With r²SCAN, we obtain for TaFeIrZn intermetallic (F$\bar{4}$3m) an interband ε2 (0.5 eV) of 79, an interband ε2 (0.75 eV) of 48, an interband ε2 (1 eV) of 32, an interband ε2 (1.25 eV) of 24, an interband ε2 (1.5 eV) of 22 and an interband ε2 (2 eV) of 17.
With r²SCAN+rVV10, we obtain for BaSrSb$_3$ (barium strontium antimonide) (Pnna) a mean Bader basin volume (Ba) of 28.2 Å³, a mean Bader basin volume (Sr) of 21.2 Å³ and a mean Bader basin volume (Sb) of 41.3 Å³.
With r²SCAN, we obtain for the 193Ir Mössbauer spectrum of Sr3IrIn3 (C2/m) an isomer shift against Ir metal (Ir) of 0.59 mm/s.
With r²SCAN, we obtain for double perovskite LiLa$_2$TaO$_6$ a distance to the next valence band of 0.00 eV.